ordered Ge0.5Si0.5CrSe3, two-dimensional (2D) nanosheet by DFT (PBE) → net magnetic moment 0.60 μB/atom
MnPdGe (space group P-62m), (10-10)-oriented surface, 4.1 Å thick layer by DFT (r2SCAN) → net magnetic moment 1.39 μB/atom
manganese(II) tungstate (MnWO4) (space group P2/c), (001)-oriented surface, 7.5 Å thick layer by PW91 → net magnetic moment 0.83 μB/atom
manganese phosphorus triselenide (MnPSe3) (space group C2/m), two-dimensional (2D) nanosheet, 1 layer thick by DFT (LDA) → net magnetic moment 0.94 μB/atom